We ran DFT-LDA on a sheet of TiSSe and found that its work function φ is 5.7 eV.

When the (001) surface of TiGeSi [C2/c] (4.3 Å film) is calculated with GGA-PBE, the work function φ is 3.9 eV.

We ran DFT-LDA on a nanosheet of monoclinic Sc₅Cl₈ [C2/m, monoclinic] (layer count 2) and found that its work function φ is 3.7 eV.

We ran GGA-PBE on the (100) orthorhombic TiCoSi surface [Pnma, orthorhombic] (12.2 Å slab) and found that its work function φ is 4.8 eV.